AlMe3 adsorbed on dried amorphous SiO2, with strained, exposed Si and 1.4 free OH per nm², non-dissociative adsorption, θ = 0.69 nm⁻²; RPBE-D3//r²SCAN+rVV10 (remark: the same calculation in r2SCAN+rVV10 missed its lab check; partly dissociated, with a bond stretched by over 18%; one small patch, and a learned potential made the glass; the surface is metastable, as it has a lower form; at best metastable, as a reacted form is lower in r2SCAN+rVV10); adsorption energy (against half a free Al2Me6 molecule): -0.81 eV
4H-SiC(000-1):H, reaction AlCH3(g) + H* → AlH(CH3)* (insertion in a surface bond) at a surface C atom, in-plane supercell area 0.98 nm²; r²SCAN+rVV10; length of the new Al-C bond in the product: 1.94 Å; length of the new Al-H bond in the product: 1.59 Å
decomposition of chemisorbed or physisorbed CH2NH2 to surface-bound CH2NH and H on Hf/N-terminated HfN(100); RPBE//rev-vdW-DF2 (remark: not checked against measurements; the program warned about an electronic state); reaction energy (each species adsorbed separately): -0.21 eV
Rh (rhodium) (Fm-3m), free-standing (110) slab, 1.21 nm thick,, d = 9 ML, current parallel to [1-10], T = 300 K; PBEsol on rescaled r²SCAN geometries (remark: not checked against measurements; functionals differ widely on its moments); ballistic conductance per width (Fermi level shifted by -0.2 eV): 25.2 G₀/nm; ballistic conductance per width (Fermi level shifted by -0.1 eV): 26.5 G₀/nm; ballistic conductance per width (Fermi level shifted by +0.1 eV): 27.2 G₀/nm; ballistic conductance per width (Fermi level shifted by +0.2 eV): 28.4 G₀/nm
hydroxylated m-ZrO2(-111) at a bridging OH coverage of 4.5 nm⁻², Hf atom (in C12H33HfN4; bonded to 4 N, and to 2 O of the surface) of reacted Hf(NEtMe)4 (turned into C12H33HfN4 (with H from the slab, on O and Zr)), areal coverage of 0.75 per square nanometer; PBEsol ΔSCF on r²SCAN+rVV10 geometries (remark: not checked against measurements; other products may be lower; less sure for a transition metal in a compound); core-level Hf 4f7/2 binding-energy shift (relative to Hf bonded to 4 N in gaseous Hf(NEtMe)4): 0.49 eV
zinc at the Σ17 (530) symmetric grain boundary with tilt axis [001] in body-centred cubic molybdenum, sitting substitutionally on Mo positions, solute excess counted as 1.15 solute atoms per nm²; LAK + Landauer transport (remark: the same calculation in r2SCAN missed its lab check on pure metals' clean boundaries; may not be converged); specific resistance added to the clean boundary's: -0.046 fΩ m²; specific resistance: 0.890 fΩ m²; mean electron reflection probability: 50.7 %; Landauer conductance per area: 0.5692 ×10¹⁵ S/m²
Mg at the coincidence interface of Cu(111) with O-terminated α-quartz SiO2(0001), substituting on the most compressed Cu site, one solute atom per 0.66 nm², matched at 4:1 surface cells, rotated by 0°, SiO2 strained by 2.8% and 2.8%; DFT (r2SCAN) (remark: not checked against measurements; an idealized interface, with no sites tried inside the SiO2); segregation energy from a substitutional site in bulk Cu (negative if bound): 0.02 eV
amorphous InGaZnO4 of low density (5.53 g/cm³), Zn atom (bonded to 4 O; 2.99 Å from the defect) at an O vacancy holding one H (charge +1; as H on metal; the missing O was bonded to 2 In and 1 Zn; nearest metals In at 1.9 Å, In at 2.0 Å, In at 3.2 Å, Zn at 3.4 Å and In at 3.4 Å); DFT (r2SCAN) (remark: not checked against measurements; a learned potential made the glass; includes a lasting rearrangement of the glass; without the cell's charged background, about 0.2 eV higher per unit of positive charge; with the core hole its sign may differ); initial-state Zn 1s binding-energy shift (relative to its element's mean in the defect-free film): -0.19 eV; initial-state Zn 1s binding-energy shift (relative to the same atom without the defect): -0.33 eV
zinc-blende GaP (F-43m), As on Ga's site, neutral, 1e20 defects/cm³; PBEsol (partly with r²SCAN force constants) + T-matrix and Boltzmann transport (remark: the same calculation in r2SCAN missed its lab check; from a small supercell, whose images affect the defect strongly; the force constants are rough); lattice thermal conductivity at 300 K (with only the defect's mass change): 95.8 W/(m K); lattice thermal conductivity at 300 K (with only the defect's force-constant change): 27.1 W/(m K)
the aqueous cleavage of the Ga-P bond of Ga(OH)2(H2O)-PH2 (a cluster model of GaP) by HBr, 3 further explicit waters, etchant at 1 mol/L, its parts already together, a path on which the metal first binds the new group; ωB97M-V/SMD//B3LYP-D4 (remark: this method missed its lab check; in ωB97M-V/SMD it lies below a neighboring minimum, so is no barrier from that side; includes the metal's uptake of water; the metal may hold too few waters); Gibbs energy of the third transition state relative to the separated reactants (Ga-P breaks, 25 °C): -31.0 kJ/mol
the reaction Si3H8* → SiH3SiH2SiH2* + H* on Si-terminated IrSi(011) (axes b < a < c); rev-vdW-DF2 (remark: not checked against measurements; an adsorbate has partly split); reaction energy (each species adsorbed separately): -2.12 eV
gas-phase dissociative ionization e⁻ + Mg(NMe2)(OH) → Mg(NMe2) + OH⁺ + 2 e⁻; CCSD(T)//ωB97X-D3(BJ) (remark: not checked against measurements); thermochemical threshold energy at 0 K: 17.67 eV
perovskite-type SrTiO3 in which barium replaces 3 of the strontium atoms in 4 formula units, lowest arrangement found, (001) film at 0% biaxial strain, space group Pm, pseudocubic axes a ≤ b, single domain at 0 K and fixed strain; DFT (LDA) (remark: the same calculation in r2SCAN+rVV10 missed its lab check; for one orientation of the dopants; seems to include a switch that may be irreversible; the cell is polar, so this may be a frozen ferroelectric's response; omits the quantum motion that keeps real SrTiO3 non-polar); permittivity between fields of ±1 MV/cm (normal to the film): 250; polarization induced by 1 MV/cm (normal to the film, in the stiffer sense): 8.12 μC/cm²; energy density stored at 1 MV/cm (normal to the film, in the stiffer sense): 3.48 J/cm³
gaseous GeEtCl3, name: trichloro(ethyl)germane; ωB97M-V//ωB97X-D3(BJ) (remark: not checked against measurements); vertical ionization energy: 11.01 eV; adiabatic ionization energy: 10.14 eV; adiabatic electron affinity: 1.26 eV; anion vertical detachment energy: 3.11 eV
Li–Hf pair (neutral atoms, isolated), lowest state found, classical two-body scattering using the repulsive portion of V(R), COM collision energy; scalar-relativistic PBE0 (remark: not checked against measurements); momentum-transfer cross section (at 100 eV): 2.13 Å²; momentum-transfer cross section (at 300 eV): 1.13 Å²; momentum-transfer cross section (at 1000 eV): 0.507 Å²; momentum-transfer cross section (at 3000 eV): 0.215 Å²
the reaction COH* → OH* + C* on Mo/Si-terminated tetragonal MoSi2(110); harmonic transition-state theory on rev-vdW-DF2 (remark: this method missed its lab check on barriers); log10 of the forward rate constant in s⁻¹ (200 °C): 4.0; log10 of the forward rate constant in s⁻¹ (300 °C): 5.5; log10 of the forward rate constant in s⁻¹ (400 °C): 6.6; log10 of the backward rate constant in s⁻¹ (300 °C, per site at unit coverages): -0.7
amorphous Al2O3 with 7.2 OH/nm², reaction [C4H9O3P]H* + MoOCl4 → [C4H9O3P]MoOCl3* + HCl at a full inhibitor layer of butylphosphonic acid (bound by BuPO3H2 + OH* → PC4H10O3* + H2O; 5.4 per nm²), less one molecule per cell,, 1.11 nm² periodic slab, gas held at 10 Pa; transition-state theory on rev-vdW-DF2//r²SCAN+rVV10 (remark: not checked against measurements; a chelated product may be lower; one patch of a glass that a learned potential made; the reference layer relaxed to a lower form; the slab has a lower form; with estimated vibrations); log10 of the net rate per site in s⁻¹, ignoring competing reactions (250 °C): -3.9; log10 of the net rate per site in s⁻¹, ignoring competing reactions (400 °C): -3.2; log10 of the net rate per site in s⁻¹, ignoring competing reactions (550 °C): -2.7
gas-phase reaction SiH3(NEt2) → SiH4 + EtN=CHMe; ωB97M-V//PBE0-D3(BJ) in PySCF (remark: not checked against measurements); reaction enthalpy at 298 K: 113.9 kJ/mol
the gas-phase reaction HCl + Si(NH2)(OSiH3)3 → NH3 + SiCl(OSiH3)3, second reactant: a molecular model of an amino group on oxide; surface modeled: silicon oxynitride; CCSD(T)//ωB97X-D3(BJ) (remark: not checked against measurements); reaction enthalpy at 298 K: -29.1 kJ/mol
Ru(dmbd)(CO)3 adsorbed on Ru(0001), dmbd: 2,3-dimethylbutadiene; RPBE//rev-vdW-DF2 (remark: the same calculation in rev-vdW-DF2 missed its lab check on binding energies; a ligand is bound by another atom than usual; some starts fell apart, so it may be short-lived); harmonic free energy of adsorption at 10 Pa (200 °C): 0.61 eV; harmonic free energy of adsorption at 10 Pa (300 °C): 0.95 eV; harmonic free energy of adsorption at 10 Pa (400 °C): 1.27 eV
SiH3N(CH3)2 adsorbed on the Co/Si termination of CoSi(100); detailed balance with unit sticking on optB88-vdW//rev-vdW-DF2 (remark: the same calculation in rev-vdW-DF2 missed its lab check on binding energies; some starts fell apart, so it may be short-lived); log10 of the desorption rate constant in s⁻¹ (200 °C): -1.9; log10 of the desorption rate constant in s⁻¹ (300 °C): 1.6; log10 of the desorption rate constant in s⁻¹ (400 °C): 4.0
gaseous Rh(acac)(cod), 10 Pa in 100 Pa of N2, acac: acetylacetonate, cod: 1,5-cyclooctadiene; unimolecular rate theory on CCSD(T)//PBE0-D3(BJ) (remark: the same calculation in ωB97M-V missed its lab check on main-group rates; faster routes may be missing); log10 of an upper bound on the total one-step unimolecular decomposition rate in s⁻¹ (100 °C): -21.8; log10 of an upper bound on the total one-step unimolecular decomposition rate in s⁻¹ (200 °C): -12.6; log10 of an upper bound on the total one-step unimolecular decomposition rate in s⁻¹ (300 °C): -6.6; log10 of an upper bound on the total one-step unimolecular decomposition rate in s⁻¹ (400 °C): -2.3; temperature at which an upper bound on the total one-step unimolecular decomposition rate reaches 0.01 s⁻¹: 410 °C
hexagonal wurtzite ZnO(0001) surface hydroxylated with 5.6 bridge-bonded OH per nm², reaction O-H* + Sn(OMe)4 → O-Sn(OMe)3* + MeOH (first ligand exchange), in-plane supercell area 1.08 nm²; ωB97M-V//r²SCAN+rVV10 (remark: not checked against measurements; other bonds change too; the polar slab has an unscreened field); adsorption energy before reaction (negative if bound): -3.18 eV
bare W(110) slab, reaction [C7H7N]H* + HfCl4 → [C7H7N]HfCl3* + HCl at a full inhibitor layer of p-toluidine (bound by toluidine → C7H8N* + ½ H2; 2.0 per nm²), 1.48 nm² periodic slab, gas held at 10 Pa; transition-state theory on optB88-vdW//r²SCAN+rVV10 (remark: not checked against measurements; with estimated vibrations); log10 of the net rate per site in s⁻¹, ignoring competing reactions (150 °C): -7.6; log10 of the net rate per site in s⁻¹, ignoring competing reactions (250 °C): -5.7; log10 of the net rate per site in s⁻¹, ignoring competing reactions (350 °C): -5.0
amorphous In-Zn oxide (In:Zn = 1:1), O atom (bonded to 4 In at 2.08 to 2.49 Å), defect-free, quenched sample 1; HSE06 on r²SCAN geometries (remark: such values missed their lab check; a learned potential made the glass); quadrupole coupling C_Q of ¹⁷O: 2.85 MHz
gaseous Rh(PF3)4, name: tetrakis(trifluorophosphine)rhodium; ωB97X-D3(BJ); Hirshfeld charge on the Rh atom: -0.04 e; Hirshfeld charge on each trifluorophosphine ligand: 0.02 e; Hirshfeld spin population on the Rh atom: 0.47; Hirshfeld spin population on each trifluorophosphine ligand: 0.14
tetragonal strontium titanate, oxygen–titanium divacancy (V_O–V_Ti), charge -1, spin 1/2, on the O site with 4 Sr and 2 Ti at a mean 2.49 Å, about C1 symmetry, nucleus: Sr with 12 O at 2.64 to 3.02 Å, 3.02 Å from the atom with the most spin; hybrid DFT (HSE06) (remark: this charge is never the stable one; some of the distortion may be the host's own; the isotropic part lacks core polarization); principal ⁸⁷Sr hyperfine value (smallest in size): 0.10 MHz; principal ⁸⁷Sr hyperfine value (middle in size): 0.80 MHz; principal ⁸⁷Sr hyperfine value (largest in size): 0.81 MHz
(Zn, Si)-codoped w-AlN with Zn on 25% and Si on 25% of cation sites, 0 GPa, Al24Zn12Si12N48 quasirandom supercell, single configuration, one polar domain; DFT (LDA) (remark: not checked against measurements); piezoelectric constant e33: 1.20 C/m²; piezoelectric constant e31: -0.53 C/m²; piezoelectric constant e15: -0.35 C/m²; piezoelectric constant e31,f of a clamped film: -0.87 C/m²
pseudomorphic Ru/Ag(100), film thickness of 2 monolayers; r²SCAN+rVV10; work function: 4.66 eV; shortest distance from the first layer to substrate Ag: 2.91 Å; Bader charge per atom of the first layer: 0.04 e; magnitude of the top layer's Hirshfeld spin moment per atom: 0.87 μB; top layer's d-band centre relative to the Fermi level: -1.46 eV
the aqueous oxidation of the Ga-N bond of GaCl2(H2O)-NH2 (a cluster model of GaN) by H2O2, 3 further explicit waters, etchant at 1 mol/L, multistep oxidation; ωB97M-V/SMD//B3LYP-D4 (remark: this method missed its lab check; probably too high, as this functional overestimates saddles with a long O-O bond; includes the metal's uptake of water; the metal may hold too few waters); Gibbs energy of the second transition state relative to the separated reactants (Ga-O forms, N-O forms, Ga-N breaks and O-O breaks, 25 °C): 165.5 kJ/mol
second transition state in the aqueous oxidation of the Si-Ge bond of SiHF2-GeH3 (a cluster model of SiGe) by peracetic acid, 3 further explicit waters, etchant at 1 mol/L, multistep oxidation; at this point: Ge-O forms, Si-Ge breaks, O-O breaks and H transfer; B3LYP-D4/C-PCM; Si-Ge distance (bond to the leaving group): 2.486 Å; magnitude of the imaginary frequency: 387 cm-1
individual S atom on a suspended, defect-free hexagonal bilayer SiO2 membrane; r²SCAN+rVV10 (remark: the atom probably desorbs more easily than it passes); zero-point correction to the barrier to pass through the sheet from where it lands: 0.02 eV